When manganese incorporated on the hafnium sublattice in monoclinic HfO2 (charge -1, spin 2, about C1 symmetry, nucleus: O with 1 Mn at 1.88 Å and 2 Hf at 2.05 to 2.12 Å, 1.88 Å from the atom with the most spin) is calculated with DFT-HSE06, the principal ¹⁷O hyperfine value (smallest in size) is -0.33 MHz, the principal ¹⁷O hyperfine value (middle in size) is -1.19 MHz, the principal ¹⁷O hyperfine value (largest in size) is 6.25 MHz and the core-polarization part of the isotropic ¹⁷O hyperfine coupling is -0.42 MHz. We ran DFT-HSE06 on N on O's site in α-quartz SiO2 (P3221) (charge 0, spin 1/2, about C1 symmetry, nucleus: O with 2 Si at 1.61 to 1.62 Å, 2.74 Å from the atom with the most spin) and found that its principal ¹⁷O hyperfine value (smallest in size) is 1.41 MHz, its principal ¹⁷O hyperfine value (middle in size) is 1.86 MHz, its principal ¹⁷O hyperfine value (largest in size) is -3.74 MHz and its core-polarization part of the isotropic ¹⁷O hyperfine coupling is 1.28 MHz.